First-principles data

compound; symmetry; system; method; remark; result
gaseous [NbF5]2; -; name: niobium pentafluoride dimer; binary-encounter-Bethe (BEB) theory on G0W0 levels//ωB97X-D3(BJ); not checked against measurements; "total electron-impact ionization cross section at 500 eV 11.6 Å²; total electron-impact ionization cross section at 1000 eV 7.46 Å²"
GaN(0001) with three Cl for every four top Ga atoms; -; reaction Ga* + Cl* + H2O(g) → Ga(OH)* + HCl(g) at a top Ga atom (originally bonded to 3 N and 2 Cl), surface unit cell of 1.05 nm²; HSE06-D3(BJ)//r2SCAN+rVV10; "not checked against measurements; the polar slab has an unscreened field"; reaction energy of the ligand's uptake 0.28 eV
Si0.5Ge0.5(100)(2×1) with two H per dimer (one on each atom); -; "etch step (*Ge)(*Si)GeH2 + H(g) → (*Si)GeH3 + *Ge• (H• breaking the Ge-Ge back bond; once the site has reacted with 1 H2), at a site with one Ge that starts bonded to H at 1.53, H at 1.54, Si at 2.39 and Ge at 2.43 Å, whose 2.43 Å bond breaks, 1.22 nm² cell"; HSE06-D3(BJ)//r2SCAN+rVV10; "its k-points omit Γ, so the gap may be too wide; one random arrangement of the alloy"; "calculated gap of the thin slab with its surface states (before the step) 2.15 eV; highest occupied level of the slab (before the step, relative to vacuum) -5.27 eV; lowest unoccupied level of the slab (before the step, relative to vacuum) -3.12 eV; calculated gap of the thin slab with its surface states (with the products adsorbed) 1.03 eV"
B1 MgO; -; C substitutional on O (C_O), N↑ − N↓ equivalent to 1 μB at q = +3 and 2 μB at q = +2, higher-lying local minimum at q = +3; HISS; "it has rearranged away from the named sites; one charge is never the lowest (negative U); one vibration describes it poorly; such values missed their lab check"; "Huang Rhys factor (charge +3, from the geometry of charge +2) 67; effective phonon energy (charge +3, along the +3/+2 configuration coordinate) 25 meV; Huang Rhys factor (charge +2, from the geometry of charge +3) 79; effective phonon energy (charge +2, along the +3/+2 configuration coordinate) 30 meV; emission width at 0 K (electron capture at charge +3) 0.59 eV"
monoclinic HfO2; -; Pd substitutional on Hf (Pd_Hf), charge +1, spin 1/2, about C1 symmetry, nucleus: Hf with 7 O at 2.04 to 2.32 Å, 2.32 Å from the atom with the most spin; r2SCAN on HSE06 geometries; "hardly checked against measurements for such a metal; the isotropic part lacks core polarization"; "isotropic ¹⁷⁷Hf hyperfine coupling a -12.2 MHz; axial ¹⁷⁷Hf hyperfine coupling b (A∥ = a + 2b) -0.57 MHz"
added bromine atom in amorphous Ru50Ta50; -; in one cell, at the most stable site, with nearby atoms Ru 2.43, Ru 2.56, Ta 2.57, Ru 2.58, Ta 2.72, Ta 2.73 Å away, without zero-point energy; DFT (r2SCAN); "not checked against measurements; a site's energy may be too low, if the glass itself settled; a learned potential made the glass"; solution energy at the most stable site (per atom, from Br2 gas) 1.44 eV
amorphous In-Ga-Zn-O (In:Ga:Zn = 3:1:2); -; "In atom (bonded to 6 O; 3.85 Å from the defect) at an O vacancy holding one H (charge -1; as H on metal; the missing O was bonded to 1 In and 2 Zn; nearest metals Zn at 1.8 Å, Zn at 2.0 Å, In at 2.1 Å, In at 3.3 Å and Ga at 3.4 Å)"; DFT (r2SCAN); "such values missed their lab check, which had only other elements; a learned potential made the glass; it may ionize in a larger cell; metals trap two of the electrons, and in HSE06 such forms are almost never as stable as charge +1"; "quadrupole coupling C_Q of ¹¹⁵In -195 MHz; field-gradient asymmetry η 0.68"
tetragonal lead(II) titanate; P4mm; erbium incorporated on the lead sublattice, with the pure elements as reservoirs; r2SCAN with HSE06 band edges; "the guest's 4f shell is frozen; not checked against measurements"; "formation energy with Fermi level in mid gap -5.94 eV; most stable charge with Fermi level in mid gap 1 e"
H interstitial near the amorphous Al2O3/amorphous InGaZnO4 interface; -; amorphous Al2O3 layer, 5.2 Å away from interface 2, bonded to 1 oxygen when the charge is +1 and to 1 aluminum when it is -1, Fermi level at the top of the valence band of amorphous InGaZnO4, with respect to H2 molecules; hybrid DFT (HSE06); "one site in one model; its depth differs with its charge; not checked against measurements"; formation energy (charge -1) 4.43 eV
AlSc; Pm-3m; Mo diffusing by the vacancy mechanism, substitutional on the Al site, paired with V_Al; RPBE on r2SCAN geometries; "the same calculation in r2SCAN missed its lab check; the whole cell distorts, so it may depend on the cell's size; an upper bound"; activation energy of diffusion at a fixed vacancy concentration 2.73 eV
the reaction CH3CH2I* → CH3CHI* + H* on Ru(0001) precovered with 2.0 CH2CHCHCH2 per nm²; -; 1.02 nm² cell; r2SCAN+rVV10//rev-vdW-DF2; "the same calculation in rev-vdW-DF2 missed its lab check on clean surfaces' barriers; only an estimate, as no saddle converged; the clean surface's value is doubtful; further bonds break past the saddle; the top lies below the separated reactants or products"; energy of the transition state less that on the clean surface, both relative to the gas 0.75 eV
uncoated rutile-phase TiO2(110); -; ordered monolayer of the sulfonic acid C10H5F17O3S (R-SO3H → RSO3* + H*, R = 1H,1H,2H,2H-perfluorodecyl, H* on a surface anion), surface density 2.09 molecules per nm², 2 in each cell; BEEF-vdW on rev-vdW-DF2 geometries; "not checked against measurements; sensitive to the slab's thickness"; reaction energy per molecule (from the uncoated surface and the gas, negative if favourable) -2.46 eV
a-Ga-Zn-O (Ga:Zn = 5:1) containing an F_i defect; -; averaged across sites, EF at the CBM, relative to half the F2 energy; DD-PBE0; "a learned potential made the glass; not checked against measurements"; formation energy (charge -1) -4.23 eV
Ga at the Σ3 (112)[1-10] symmetric tilt grain boundary in fcc Cu; -; substituting on the most compressed Cu site, one solute atom per 0.63 nm²; DFT (r2SCAN); this method missed its lab check; segregation energy from a substitutional site in bulk Cu (negative if bound) 0.03 eV
gas-phase protolysis Ni(EtCp)2 + CH3OH → Ni(CH3O)(EtCp) + EtCpH; -; EtCpH: 1-ethylcyclopentadiene; transition-state theory with Eckart tunneling on PBE0-D3(BJ)//ωB97X-D3(BJ); the same calculation in ωB97M-V missed its lab check on rates; "log10 of the rate constant in cm³ molecule⁻¹ s⁻¹ (100 °C, high-pressure limit) -25.9; log10 of the rate constant in cm³ molecule⁻¹ s⁻¹ (200 °C, high-pressure limit) -23.5; log10 of the rate constant in cm³ molecule⁻¹ s⁻¹ (300 °C, high-pressure limit) -22.0; log10 of the rate constant in cm³ molecule⁻¹ s⁻¹ (400 °C, high-pressure limit) -20.9"
Ta diffusion in bulk Mo; -; -; DFT (r2SCAN); this method missed its lab check; migration barrier of the pair of substitutional Ta and a vacancy on Mo sites 1.42 eV
monoclinic ZrO2; -; Ga–Cl defect pair (Ga_Zr–Cl_O), charge +1, spin 1/2, on the O site with 3 Zr at a mean 2.09 Å, about C1 symmetry, nucleus: O with 1 Ga at 2.07 Å and 3 Zr at 2.26 to 2.30 Å, 2.63 Å from the atom with the most spin; hybrid DFT (HSE06); this charge is never the stable one; "principal ¹⁷O hyperfine value (smallest in size) 2.07 MHz; principal ¹⁷O hyperfine value (middle in size) 2.23 MHz; principal ¹⁷O hyperfine value (largest in size) -9.00 MHz; core-polarization part of the isotropic ¹⁷O hyperfine coupling 2.93 MHz"
N vacancy near the interface of SiO2 on the polar faces of Al0.25Ga0.75N; -; 3.9 Å into the Al0.25Ga0.75N from interface 1, the metal face, (0001), of Al0.25Ga0.75N against SiO2, at a site bonded to 2 Al + 2 Ga; DFT (r2SCAN); "one site in one model; includes a wider rearrangement of the stack; the same calculation in HSE06 missed its lab check"; "effective correlation energy U (charge +1) 2.52 eV; effective correlation energy U (charge 0) 0.29 eV; effective correlation energy U (charge -1) 0.63 eV"
gas-phase reaction Rh(CH3O)2Cl + CH3OH → Rh(CH3O)3 + HCl; -; -; r2SCAN-D4//ωB97X-D3(BJ); the same calculation in ωB97M-V missed its lab check on transition metals' reaction enthalpies; reaction enthalpy at 298 K 42.4 kJ/mol
bare (110) face of GaAs; -; "Cl atom (bonded to Zr, and to Ga of the surface; one of 2 alike) of intact adsorbed ZrCl4, coverage 0.74 × 10¹⁴ cm⁻²"; r2SCAN ΔSCF on r2SCAN+rVV10 geometries; its lab check passed, but had no case like this; core-level Cl 2p3/2 binding energy (from the vacuum level of the adsorbate-free surface, calibrated to one measured line) 203.84 eV
interstitial H in amorphous Sn-Zn oxide (Sn:Zn = 1:1); -; 155-atom sample no. 6; DFT (r2SCAN); "a learned potential made the glass; not checked against measurements"; "mean energy over all O sites, relative to the most stable form found (charge +1) 0.88 eV; standard deviation of the energy over all O sites (charge +1) 0.33 eV"
Al(CH3CH(CH2)CH3) adsorbed on Al-terminated Ni2Al3(10-11); -; -; rev-vdW-DF2; -; "shortest bond from adsorbate Al to surface Al 2.58 Å; Al-C bond length within the adsorbate 2.00 Å; longest C-C bond length within the adsorbate 1.54 Å"
otherwise H-passivated (111) surface of Si; -; "band of the symmetric Si-Cl stretch of Cl bonded to Si (mixed with the Si-Si stretch of SiH bonded to two Cl and Si; one mode per cell) at the reacting site after the step SiHCl3(g) → SiHCl2* + Cl* (at two neighbouring top atoms (bare Si and bare Si)), 1.2 nm² supercell"; rev-vdW-DF2; "not checked against measurements; the product may have lower forms"; infrared intensity (per cell, field normal to the surface) 25 km/mol
amorphous In-Ga-Zn oxide (In:Ga:Zn = 1:3:2); -; O atom (bonded to 1 In, 1 Ga and 2 Zn at 1.83 to 2.15 Å), defect-free, quenched sample 6; DFT (r2SCAN); "such values missed their lab check; a learned potential made the glass"; "quadrupole coupling C_Q of ¹⁷O -2.58 MHz; field-gradient asymmetry η 0.77"